Ga<sub>2</sub>AsBi (space group I-42d) was studied in PET-MAD-S 1.6 (machine-learned potential), where its Voigt–Reuss–Hill shear modulus equals 32.23 GPa, its Hill-averaged Young's modulus equals 79.75 GPa, its elastic stiffness coefficient c<sub>11</sub> equals 80.47 GPa, its elastic stiffness coefficient c<sub>12</sub> equals 34.97 GPa, its elastic stiffness coefficient c<sub>13</sub> equals 36.31 GPa and its elastic stiffness coefficient c<sub>33</sub> equals 79.22 GPa.
Within DFT-PBEsol, half-Heusler NiLuSb (space group F-43m) (at a pressure of 8 GPa) is found to have a Voigt–Reuss–Hill shear modulus of 80.45 GPa, a Hill-averaged Young's modulus of 203.1 GPa, an elastic stiffness coefficient c<sub>11</sub> of 269.3 GPa, an elastic stiffness coefficient c<sub>12</sub> of 78.59 GPa and an elastic stiffness coefficient c<sub>44</sub> of 71.80 GPa.
Within SevenNet-0 (machine-learned potential), GaCuMg<sub>6</sub> (space group I4/mmm) is found to have a Voigt–Reuss–Hill shear modulus of 11.16 GPa, a Hill-averaged Young's modulus of 31.01 GPa, an elastic stiffness coefficient c<sub>11</sub> of 66.41 GPa, an elastic stiffness coefficient c<sub>12</sub> of 29.64 GPa, an elastic stiffness coefficient c<sub>13</sub> of 43.42 GPa and an elastic stiffness coefficient c<sub>33</sub> of 52.89 GPa.
Within SevenNet-l3i5 (machine-learned potential), Gd<sub>2</sub>Cu<sub>2</sub>GeSn (space group P-6m2) is found to have a Voigt–Reuss–Hill shear modulus of 33.38 GPa, a Hill-averaged Young's modulus of 87.27 GPa, an elastic stiffness coefficient c<sub>11</sub> of 150.7 GPa, an elastic stiffness coefficient c<sub>12</sub> of 75.31 GPa, an elastic stiffness coefficient c<sub>13</sub> of 58.42 GPa and an elastic stiffness coefficient c<sub>33</sub> of 68.63 GPa.
HgMg<sub>3</sub>S<sub>2</sub>Te<sub>2</sub> (space group P3m1) was studied in PET-OMat-S (machine-learned potential), where its Voigt–Reuss–Hill shear modulus equals 13.98 GPa, its Hill-averaged Young's modulus equals 37.57 GPa, its elastic stiffness coefficient c<sub>11</sub> equals 61.18 GPa, its elastic stiffness coefficient c<sub>12</sub> equals 33.42 GPa, its elastic stiffness coefficient c<sub>13</sub> equals 27.56 GPa and its elastic stiffness coefficient c<sub>33</sub> equals 62.08 GPa.
Within PET-MAD-S 1.6 (machine-learned potential), MoVTaP<sub>3</sub> (space group Cm) is found to have a Voigt–Reuss–Hill shear modulus of 125.3 GPa, a Hill-averaged Young's modulus of 306.8 GPa, a Hill-averaged Poisson ratio of 0.224, an isotropic aggregate V<sub>P</sub> of 6.623 km/s, a transverse wave speed c<sub>T</sub> in a polycrystalline solid of 3.949 km/s and a Debye temperature derived from elastic moduli of 533.8 K.
Within PET-OMAD-S (machine-learned potential), ZrSiP<sub>2</sub> (space group Pm) is found to have a Voigt–Reuss–Hill shear modulus of 76.48 GPa, a Hill-averaged Young's modulus of 188.2 GPa, a Hill-averaged Poisson ratio of 0.230, an isotropic aggregate V<sub>P</sub> of 6.908 km/s, a transverse wave speed c<sub>T</sub> in a polycrystalline solid of 4.089 km/s and a Debye temperature derived from elastic moduli of 530.2 K.
Within PET-OMAD-S (machine-learned potential), Mg<sub>2</sub>BaH<sub>6</sub> (space group P4/mmm) is found to have a Voigt–Reuss–Hill shear modulus of 21.92 GPa, a Hill-averaged Young's modulus of 55.89 GPa, an elastic stiffness coefficient c<sub>11</sub> of 75.46 GPa, an elastic stiffness coefficient c<sub>12</sub> of 13.34 GPa, an elastic stiffness coefficient c<sub>13</sub> of 28.94 GPa and an elastic stiffness coefficient c<sub>33</sub> of 82.35 GPa.